c-silicon, boron interstitial defect, charge 0, spin 1/2, about Cs symmetry, nucleus: Si with 1 B at 2.02 Å and 3 Si at 2.35 to 2.38 Å, 2.02 Å from the atom with the most spin; r2SCAN on HSE06 geometries (remark: this charge is never the stable one; the isotropic part lacks core polarization); isotropic ²⁹Si hyperfine coupling a -18.5 MHz; axial ²⁹Si hyperfine coupling b (A∥ = a + 2b) -0.66 MHz